rev-vdW-DF2 run on Al on Se's site in free-standing monolayer InSe (remark: not checked against measurements) finished: formation energy when neutral (from fcc Al and solid Se) = 2.93 eV
HSE run on Mg_Mo in free-standing monolayer 2H-MoSe2 (remark: a lower bound, as the guest's own compounds aren't counted; not checked against measurements) finished: formation energy when neutral (Mo-rich, with Mg from hcp Mg) = 3.33 eV, formation energy when neutral (Se-rich, with Mg from hcp Mg) = 1.02 eV
HSE run on WS2 (2H, freestanding monolayer, 4% biaxial tension) with F in place of one S atom (remark: not checked against measurements) finished: formation energy when neutral (from F2 gas and α-S) = 0.14 eV
HSE run on Co substituting for Mo adjacent to V_Te in free-standing monolayer 2H-MoTe2 (remark: a hybrid suits the metal reservoir poorly; not checked against measurements) finished: formation energy when neutral (from hcp Co, bcc Mo and solid Te) = 3.36 eV